Q: What does GGA-PBEsol give for YRhP in P-62m?
A: The formation energy is -1.3 eV per atom.

Task: estimate the HISS result for tetragonal HfNb2O4 in I41/amd.
Answer: average volume per atom 11 A^3/atom

Q: What does SCAN give for ScGaAl2N4 in P3m1 (-0.5% uniaxial strain along [0001])?
A: The strain energy per atom is 0.224 meV/atom and the tension-positive uniaxial stress is -1.213 GPa.

Q: What does PET-OMat-S (machine-learned potential) give for L12 PtPd3 in Pm-3m?
A: The lowest Γ-point phonon frequency excluding acoustic modes (imaginary reported as negative) is 127.4 cm⁻¹.

Task: estimate the GGA-PBEsol result for rhombohedral La2NiO6Zn in R-3.
Answer: average volume per atom 11 A^3/atom

Task: estimate the GGA-PBEsol result for monoclinic CdGaInSe2Te2 in C2.
Answer: polycrystalline longitudinal sound velocity 3.032 km/s, speed of sound (shear waves, polycrystal) 1.679 km/s and Debye temperature derived from elastic moduli 178.8 K

Task: estimate the r²SCAN result for tetragonal Ir3PdY4 in P4/mmm.
Answer: formation energy -0.9 eV per atom

Q: What does HSE give for trigonal Ac2S2Te in P-3m1?
A: The average volume per atom is 33 A^3/atom.

Task: estimate the GGA-PBEsol result for orthorhombic LaOSe in Cmce.
Answer: calculated band gap 0.4 eV

Task: estimate the PET-OMat-S (machine-learned potential) result for monoclinic Ag2Co3Cu in C2/m (on the lattice of Co3Ag2Al).
Answer: lowest Γ-point phonon frequency excluding acoustic modes (imaginary reported as negative) 71.42 cm⁻¹

Task: estimate the HSE result for tetragonal ClLi2RbSe in I4mm.
Answer: average volume per atom 25 A^3/atom

Task: estimate the GGA-PBEsol result for rhombohedral Mg3S3SeZn in R3m (+0.5% biaxial strain in the (11-20) plane).
Answer: total (electronic + ionic) dielectric constant 8

Task: estimate the r²SCAN result for rhombohedral F6GaSb in R-3 (on the lattice of SbAlF6).
Answer: lowest Γ-point phonon frequency excluding acoustic modes (imaginary reported as negative) 107.9 cm⁻¹

Q: What does HSE give for orthorhombic AgSn4 in Ccce?
A: The average volume per atom is 26 A^3/atom.

Q: What does HSE give for alpha-vanadium(V) oxide (+4.5% uniaxial strain along [010], other dimensions held) (remark: doubtful: it relaxed to a cell whose proportions differ from the given one's by over 8%)?
A: The lowest Γ-point phonon frequency excluding acoustic modes (imaginary reported as negative) is 63.95 cm⁻¹.

Q: What does PBEsol+U give for AuCoS2 in R-3m?
A: The shear modulus (VRH average) is 46.74 GPa, the Hill-averaged Young's modulus is 123.9 GPa, the highest Γ-point phonon frequency of the simulation cell is 445.0 cm⁻¹, the polycrystalline Poisson's ratio ν (Hill average) is 0.325, the polycrystalline longitudinal sound velocity is 4.699 km/s and the speed of sound (shear waves, polycrystal) is 2.391 km/s.